DFT results

[G0W0@r2SCAN] BeCP2 (I-42d, no. 122): theoretical smallest direct gap from G0W0 with spin-orbit coupling = 2.34 eV, theoretical difference between the direct and fundamental band gaps (G0W0+SOC) = 0.20 eV
[G0W0@r2SCAN (with r2SCAN's spin-orbit coupling added)] spinel cadmium thioaluminate: theoretical smallest direct gap from G0W0 with spin-orbit coupling = 4.09 eV, theoretical difference between the direct and fundamental band gaps (G0W0+SOC) = 0.00 eV
[G0W0@r2SCAN (with r2SCAN's spin-orbit coupling added)] KLaCd2Te2S2 (P-3m1, no. 164): theoretical smallest direct gap from G0W0 with spin-orbit coupling = 2.60 eV, theoretical difference between the direct and fundamental band gaps (G0W0+SOC) = 0.00 eV
[G0W0@r2SCAN (with r2SCAN's spin-orbit coupling added)] SrMg2Al2N4 (P4/m, no. 83): theoretical smallest direct gap from G0W0 with spin-orbit coupling = 4.63 eV, theoretical difference between the direct and fundamental band gaps (G0W0+SOC) = 0.29 eV
[G0W0@r2SCAN (with r2SCAN's spin-orbit coupling added)] MgZnO2 (P3m1): theoretical smallest direct gap from G0W0 with spin-orbit coupling = 4.03 eV, theoretical difference between the direct and fundamental band gaps (G0W0+SOC) = 0.00 eV
[G0W0@r2SCAN (with r2SCAN's spin-orbit coupling added)] Ba3Be4Si4B4O21 (P21): theoretical smallest direct gap from G0W0 with spin-orbit coupling = 9.45 eV, theoretical difference between the direct and fundamental band gaps (G0W0+SOC) = 0.18 eV
[G0W0@r2SCAN (with r2SCAN's spin-orbit coupling added)] ScSbO3 (R-3, no. 148): theoretical smallest direct gap from G0W0 with spin-orbit coupling = 6.32 eV, theoretical difference between the direct and fundamental band gaps (G0W0+SOC) = 0.77 eV
[G0W0@r2SCAN] Ca2OCl2 (Ibam): theoretical smallest direct gap from G0W0 with spin-orbit coupling = 6.67 eV, theoretical difference between the direct and fundamental band gaps (G0W0+SOC) = 0.02 eV
[G0W0@r2SCAN (with r2SCAN's spin-orbit coupling added)] RbK3Hg4Sb4Te10Se2 (Pm): theoretical smallest direct gap from G0W0 with spin-orbit coupling = 1.58 eV, theoretical difference between the direct and fundamental band gaps (G0W0+SOC) = 0.00 eV
[G0W0@r2SCAN (with r2SCAN's spin-orbit coupling added)] LaBiO4 (C2/c, no. 15): theoretical smallest direct gap from G0W0 with spin-orbit coupling = 3.04 eV, theoretical difference between the direct and fundamental band gaps (G0W0+SOC) = 0.11 eV
[G0W0@r2SCAN (with r2SCAN's spin-orbit coupling added)] HfNbONS2 (P21): theoretical smallest direct gap from G0W0 with spin-orbit coupling = 2.59 eV, theoretical difference between the direct and fundamental band gaps (G0W0+SOC) = 0.18 eV
[G0W0@r2SCAN] BeAl2C2 (R3m, no. 160): theoretical smallest direct gap from G0W0 with spin-orbit coupling = 2.66 eV, theoretical difference between the direct and fundamental band gaps (G0W0+SOC) = 0.80 eV